Simulation summary

amorphous InGaZnO_x (In/Ga/Zn molar ratio 1/1/2), O atom (of those within 4 Å) whose 1s level changes most at an O vacancy holding one H (charge -1; with two electrons trapped on metals)
functional: r2SCAN ΔSCF
remark: not checked against measurements; a learned potential made the glass; without the cell's charged background, about 0.2 eV higher per unit of positive charge; most sites may ionize in a larger cell; most sites include a lasting rearrangement of the glass; most sites are probably less stable than at charge +1
avg. ΔBE(O 1s) (13 sites, vs. mean O BE of the defect-free film): -0.23 eV
O 1s core-level binding energy shift relative to the O average in the defect-free film (minimum over 13 sites): -1.36 eV
O 1s core-level shift (CLS) from the mean O 1s BE of the defect-free film, maximum across 13 sites: 0.68 eV

α-aluminum(III) oxide in R-3c, #167, point defect Cu$_{\mathrm{Al}}$, charge -1, spin 1/2, about C1 symmetry, nucleus: O with 3 Al at 1.80 to 1.91 Å and 1 Cu at 2.16 Å, 2.16 Å from the atom with the most spin
functional: r2SCAN on HSE06 geometries
¹⁷O quadrupole coupling constant: 2.30 MHz
N↑ − N↓ in the atom's Voronoi cell: 0.023 electrons

atomic Cl adsorbed on Si(100)-(2×1), with one Cl on each dimer atom, 0.85 adsorbates per nm²
functional: RPBE-D3//r2SCAN+rVV10
remark: not checked against measurements; a bond of the surface opens
adsorption energy, defined as E(adsorbate/surface) − E(surface) − E(free adsorbate): -1.29 eV
E(adsorbate/surface) − E(surface) − ½E(Cl$_{2}$): 0.00 eV

Ru(0001) fully covered with fcc-site H, surface Ru atom (bonded to 2 H and 9 Ru; level with the adsorbate-free surface's top heavy atom; one of 3 alike) beside reacted NEt3 (turned into C6H16N (with H from the slab, with no bond to the surface)), adsorbate coverage of 0.99 per nm²
functional: r2SCAN on r2SCAN+rVV10 geometries
remark: other products may be lower
Bader charge on Ru in the ground state: 0.09 e
final-state Bader charge of Ru, including the core-hole charge: -0.21 e